Formula, Symmetry, Method, Remark, Result, measured
TiCrMnAl, F-43m, MACE-MPA-0 (machine-learned potential), -, shear modulus (Hill average) 84.36 GPa; Young's modulus (Hill average) 206.6 GPa; elastic constant C11 222.7 GPa; elastic constant C12 76.10 GPa; elastic constant C44 92.68 GPa; Poisson's ratio (Hill average) 0.224, -
Ti3Ir2CoInGaAl, Pm, MACE-MPA-0 (machine-learned potential), -, shear modulus (Hill average) 60.73 GPa; Young's modulus (Hill average) 160.3 GPa; highest zone-centre vibration of the computed cell 315.6 cm⁻¹; energy of mixing from Ti3Ir2CoGa2Al and Ti3Ir2CoIn2Al in the Amm2 structure 0.869 meV/atom; Poisson's ratio (Hill average) 0.320; longitudinal speed of sound in a polycrystal 4.896 km/s, -
Lu4Al3GaC4, Cm, PET-MAD-S 1.6 (machine-learned potential), -, shear modulus (Hill average) 94.82 GPa; Young's modulus (Hill average) 218.4 GPa; highest zone-centre vibration of the computed cell 669.0 cm⁻¹; energy of mixing from LuAlC and LuGaC in the Cmcm structure -2.287 meV/atom; Poisson's ratio (Hill average) 0.152; longitudinal speed of sound in a polycrystal 5.298 km/s, -
Rh6Mg4InGa, I4/mmm, PET-MAD-S 1.6 (machine-learned potential), -, shear modulus (Hill average) 76.94 GPa; Young's modulus (Hill average) 192.8 GPa; highest zone-centre vibration of the computed cell 331.4 cm⁻¹; energy of mixing from Rh3Mg2In and Rh3Mg2Ga in the P4/mmm structure 18.40 meV/atom; Poisson's ratio (Hill average) 0.253; longitudinal speed of sound in a polycrystal 5.256 km/s, -
Ta5W3, R32, PET-OMAD-S (machine-learned potential), -, shear modulus (Hill average) 86.36 GPa; Young's modulus (Hill average) 229.4 GPa; highest zone-centre vibration of the computed cell 219.8 cm⁻¹; energy of mixing from W and Ta in the Pm-3n structure -10.93 meV/atom; Poisson's ratio (Hill average) 0.328; longitudinal speed of sound in a polycrystal 4.378 km/s, -
Zr8Cu2FeNi, P422, MACE-MPA-0 (machine-learned potential), -, shear modulus (Hill average) 23.39 GPa; Young's modulus (Hill average) 65.44 GPa; highest zone-centre vibration of the computed cell 210.8 cm⁻¹; energy of mixing from Zr4CuNi and Zr4CuFe in the I422 structure -4.453 meV/atom; Poisson's ratio (Hill average) 0.399; longitudinal speed of sound in a polycrystal 4.430 km/s, -
Ta6PdPt, Pm-3, MACE-MPA-0 (machine-learned potential), -, shear modulus (Hill average) 89.30 GPa; Young's modulus (Hill average) 240.2 GPa; highest zone-centre vibration of the computed cell 137.3 cm⁻¹; energy of mixing from Ta3Pt and Ta3Pd in the Pm-3n structure -4.105 meV/atom; Poisson's ratio (Hill average) 0.345; longitudinal speed of sound in a polycrystal 4.726 km/s, -
BaSiF6, Fm-3m, PET-MAD-S 1.6 (machine-learned potential), -, shear modulus (Hill average) 11.68 GPa; Young's modulus (Hill average) 32.62 GPa; elastic constant C11 118.4 GPa; elastic constant C12 20.01 GPa; elastic constant C44 1.65 GPa; Poisson's ratio (Hill average) 0.397, -
Nb2RhCo2, P4/mbm, SevenNet-0 (machine-learned potential), -, shear modulus (Hill average) 31.23 GPa; Young's modulus (Hill average) 89.33 GPa; elastic constant C11 248.3 GPa; elastic constant C12 188.6 GPa; elastic constant C13 205.4 GPa; elastic constant C33 225.6 GPa, -
Ti3Nb3Rh4Cu4Al2, Fmm2, PET-OMAD-S (machine-learned potential), -, shear modulus (Hill average) 47.66 GPa; Young's modulus (Hill average) 130.2 GPa; highest zone-centre vibration of the computed cell 310.1 cm⁻¹; energy of mixing from Ti3Rh2Cu2Al and Nb3Rh2Cu2Al in the Pmm2 structure -4.093 meV/atom; Poisson's ratio (Hill average) 0.366; longitudinal speed of sound in a polycrystal 5.249 km/s, -
HfCo4As2, P42/mnm, DFT (r2SCAN), doubtful, shear modulus (Hill average) 79.76 GPa; Young's modulus (Hill average) 208.1 GPa; elastic constant C11 255.6 GPa; elastic constant C12 143.0 GPa; elastic constant C13 126.6 GPa; elastic constant C33 297.0 GPa, -
Hf2Mo3Ge4, P21/c, PET-OMAD-S (machine-learned potential), -, shear modulus (Hill average) 73.41 GPa; Young's modulus (Hill average) 192.7 GPa; Poisson's ratio (Hill average) 0.312; longitudinal speed of sound in a polycrystal 5.018 km/s; transverse speed of sound in a polycrystal 2.622 km/s; elastic Debye temperature 345.4 K, -
YTiCu5Pd, Pmm2, SevenNet-l3i5 (machine-learned potential), -, shear modulus (Hill average) 31.40 GPa; Young's modulus (Hill average) 86.20 GPa; highest zone-centre vibration of the computed cell 239.8 cm⁻¹; energy of mixing from YTiPd6 and YTiCu6 in the Pmm2 structure -39.50 meV/atom; Poisson's ratio (Hill average) 0.373; longitudinal speed of sound in a polycrystal 4.474 km/s, -
In2Ga2AlAs5, I-4m2, DFT (PBEsol), -, shear modulus (Hill average) 34.32 GPa; Young's modulus (Hill average) 87.28 GPa; elastic constant C11 116.4 GPa; elastic constant C12 26.23 GPa; elastic constant C13 48.23 GPa, -
Pb4SSe3, C2/m, DFT (PBEsol), -, shear modulus (Hill average) 30.71 GPa; Young's modulus (Hill average) 77.69 GPa; Poisson's ratio (Hill average) 0.265; longitudinal speed of sound in a polycrystal 3.418 km/s; transverse speed of sound in a polycrystal 1.933 km/s, -
Ta8Co3NiAl12, R-3m, MACE-MPA-0 (machine-learned potential), -, shear modulus (Hill average) 104.9 GPa; Young's modulus (Hill average) 263.9 GPa; elastic constant C11 317.1 GPa; elastic constant C12 111.9 GPa; elastic constant C13 110.1 GPa; elastic constant C33 338.8 GPa, -
CaPt3Ga2, P6/mmm, DFT (r2SCAN), -, shear modulus (Hill average) 74.01 GPa; Young's modulus (Hill average) 190.7 GPa; elastic constant C11 243.4 GPa; elastic constant C12 81.12 GPa; elastic constant C13 104.4 GPa; elastic constant C33 293.5 GPa, -
Y3ScGa2Se6, Cm, MACE-MPA-0 (machine-learned potential), -, shear modulus (Hill average) 27.80 GPa; Young's modulus (Hill average) 71.12 GPa; highest zone-centre vibration of the computed cell 172.8 cm⁻¹; energy of mixing from YScSe2 and YGaSe2 in the R3m structure 11.98 meV/atom; Poisson's ratio (Hill average) 0.279; longitudinal speed of sound in a polycrystal 4.173 km/s, -
ScSbO4, Cmmm, DFT (r2SCAN), -, shear modulus (Hill average) 100.2 GPa; Young's modulus (Hill average) 256.1 GPa; Poisson's ratio (Hill average) 0.279; longitudinal speed of sound in a polycrystal 7.785 km/s; transverse speed of sound in a polycrystal 4.314 km/s; elastic Debye temperature 627.3 K, -
Sn4HfZr3S12, Pm, PET-OMAD-S (machine-learned potential), -, shear modulus (Hill average) 18.58 GPa; Young's modulus (Hill average) 46.08 GPa; highest zone-centre vibration of the computed cell 327.1 cm⁻¹; energy of mixing from SnZrS3 and SnHfS3 in the Pnma structure 0.062 meV/atom; Poisson's ratio (Hill average) 0.240; longitudinal speed of sound in a polycrystal 3.391 km/s, -
TaNb5Co4Cu2, I4/mmm, MACE-MPA-0 (machine-learned potential), -, shear modulus (Hill average) 45.53 GPa; Young's modulus (Hill average) 124.9 GPa; highest zone-centre vibration of the computed cell 193.4 cm⁻¹; energy of mixing from Ta3Co2Cu and Nb3Co2Cu in the P4/mmm structure -11.42 meV/atom; Poisson's ratio (Hill average) 0.372; longitudinal speed of sound in a polycrystal 4.823 km/s, -
Mg8SeTe7, Pmm2, PET-OMat-S (machine-learned potential), -, shear modulus (Hill average) 12.07 GPa; Young's modulus (Hill average) 32.52 GPa; Poisson's ratio (Hill average) 0.347; longitudinal speed of sound in a polycrystal 3.775 km/s; transverse speed of sound in a polycrystal 1.828 km/s; elastic Debye temperature 189.7 K, -
Sc8C4N, R-3m, DFT (PBEsol), -, shear modulus (Hill average) 69.15 GPa; Young's modulus (Hill average) 171.4 GPa; elastic constant C11 231.1 GPa; elastic constant C12 68.79 GPa; elastic constant C13 50.56 GPa; elastic constant C33 192.0 GPa, -
ScAlO3 perovskite, Pnma, hybrid DFT (HSE06), -, shear modulus (Hill average) 131.1 GPa; Young's modulus (Hill average) 330.1 GPa; Poisson's ratio (Hill average) 0.259; longitudinal speed of sound in a polycrystal 9.677 km/s; transverse speed of sound in a polycrystal 5.517 km/s; elastic Debye temperature 869.6 K, "shear modulus 140 GPa (perovskite, isotropic aggregate), longitudinal speed of sound 10.08 km/s (perovskite, isotropic aggregate), transverse speed of sound 4.86 km/s (polycrystal, bulk density 4.15 g/cm3)"
InGa3AlSb5, Cm, PET-OMat-S (machine-learned potential), -, shear modulus (Hill average) 24.84 GPa; Young's modulus (Hill average) 62.32 GPa; Poisson's ratio (Hill average) 0.254; Vickers hardness (empirical estimate) 3.751 GPa; longitudinal speed of sound in a polycrystal 3.847 km/s; transverse speed of sound in a polycrystal 2.208 km/s, -
Ba2AgO2F, R-3m, SevenNet-0+D3(BJ) (machine-learned potential), -, shear modulus (Hill average) 9.00 GPa; Young's modulus (Hill average) 25.32 GPa; elastic constant C11 65.91 GPa; elastic constant C12 49.56 GPa; elastic constant C13 34.92 GPa; elastic constant C33 49.19 GPa, -
Sr2Bi3, Immm, PET-MAD-S 1.6 (machine-learned potential), -, shear modulus (Hill average) 19.24 GPa; Young's modulus (Hill average) 49.13 GPa; Poisson's ratio (Hill average) 0.276; longitudinal speed of sound in a polycrystal 2.892 km/s; transverse speed of sound in a polycrystal 1.608 km/s; elastic Debye temperature 161.8 K, -
Ba8Mg2InSn, I4/mmm, PET-MAD-S 1.6 (machine-learned potential), -, shear modulus (Hill average) 7.86 GPa; Young's modulus (Hill average) 19.44 GPa; highest zone-centre vibration of the computed cell 157.0 cm⁻¹; energy of mixing from Ba4MgIn and Ba4MgSn in the P4/mmm structure -5.366 meV/atom; Poisson's ratio (Hill average) 0.237; longitudinal speed of sound in a polycrystal 2.405 km/s, -
LaCoGe2Si, Fmm2, MACE-MPA-0 (machine-learned potential), -, shear modulus (Hill average) 55.63 GPa; Young's modulus (Hill average) 142.5 GPa; elastic constant C11 170.4 GPa; elastic constant C12 64.92 GPa; elastic constant C13 77.65 GPa; elastic constant C33 199.4 GPa, -
Co4PtNi, P6/mmm, PET-OMat-S (machine-learned potential), -, shear modulus (Hill average) 72.09 GPa; Young's modulus (Hill average) 192.2 GPa; elastic constant C11 337.4 GPa; elastic constant C12 137.4 GPa; elastic constant C13 103.7 GPa; elastic constant C33 359.7 GPa, -
YSc3In4N8, R3m, PET-OMAD-S (machine-learned potential), -, shear modulus (Hill average) 113.3 GPa; Young's modulus (Hill average) 281.2 GPa; elastic constant C11 347.9 GPa; elastic constant C12 106.2 GPa; elastic constant C13 94.02 GPa; elastic constant C33 348.3 GPa, -
Cd4Si3GeP4As4, P1, SevenNet-l3i5 (machine-learned potential), -, shear modulus (Hill average) 22.77 GPa; Young's modulus (Hill average) 60.81 GPa; highest zone-centre vibration of the computed cell 424.4 cm⁻¹; energy of mixing from CdSiPAs and CdGePAs in the Cc structure -1.278 meV/atom; Poisson's ratio (Hill average) 0.336; longitudinal speed of sound in a polycrystal 4.512 km/s, -